Simulation summary

CoNbRu₂ (space group P4/mmm) by PBEsol => DOS within ~0.2 eV of E_F 1.083 states/eV per atom, Fermi-surface average of v_F 4.054 10⁵ m/s, Hill-averaged shear modulus G_H 134.0 GPa, VRH Young's modulus 347.6 GPa, C11 396.1 GPa, C12 221.6 GPa
Mn₄Ni₅Pt (space group P4/mmm) by r2SCAN => DOS within ~0.2 eV of E_F 0.704 states/eV per atom, spin polarisation in the vicinity of the Fermi level -59.30 %, largest local spin magnetic moment μ_spin 3.708 Bohr magnetons